Computed values

## Y2IrPd3 in R-3m
GGA-PBEsol results
volume: 17.9 Å³ per atom

## Pb5ZnSe6 in C2/m, +3% [001] uniaxial strain, lateral dimensions fixed
evGW0@PBEsol results
theoretical band gap: 0.84 eV